{"formula": "Zn₅Ag₂Ni", "sg": "#38", "xc": "LDA", "mass per unit volume [g/cm3]": 9.32, "total density of states (TDOS) at EF [per eV per atom]": 0.33}
{"formula": "Ni₄CaO₈", "sg": "#166", "xc": "r2SCAN+U", "net magnetization [μB/atom]": 0.00}